Calculated properties

HSE12s gives NiCuAl2 in Fm-3m a near-Fermi-level density of states (DOS, window half-width ≈ 0.2 eV) of 0.173 states/eV per atom, an average electron speed at the Fermi level of 13.63 10⁵ m/s, a G<sub>VRH</sub> of 69.79 GPa, an E<sub>VRH</sub> of 180.7 GPa, an elastic tensor component C<sub>11</sub> of 190.8 GPa and an elastic tensor component C<sub>12</sub> of 124.7 GPa.

PBEsol predicts that Na2LaTlI6 in R3 (at 1 GPa) (remark: without LO-TO splitting) has a highest phonon wavenumber at q = 0 (without LO–TO splitting) of 162 cm^-1.